DFT results

r2SCAN on HSE06 geometries gives Be substituting for Si paired with vanadium substituting for Si in 4H-SiC (4H polytype, charge 0, spin 1/2, on the hexagonal site of Si and the quasi-cubic site of Si, about C1 symmetry, nucleus: C with 3 Si at 1.86 Å, with the most spin) (remark: in a test radical the isotropic part was over 25% off the all-electron value) an isotropic ¹³C hyperfine coupling a of 102 MHz and an axial ¹³C hyperfine coupling b (A∥ = a + 2b) of 49.9 MHz. HSE06 predicts that Sc on a lattice site in cubic diamond (C) (charge 0, spin 1/2, about Cs symmetry, nucleus: C with 4 C at 1.51 to 1.55 Å, 2.2 Å from the atom with the most spin, mean of 2 alike) has an isotropic ¹³C hyperfine coupling a of 12.2 MHz, an axial ¹³C hyperfine coupling b (A∥ = a + 2b) of 2.24 MHz, a net spin on the atom (in its Voronoi cell) of 0.015 electrons, a net s spin on the atom (in its PAW sphere) of 0.002 electrons and a net p spin on the atom (in its PAW sphere) of 0.009 electrons.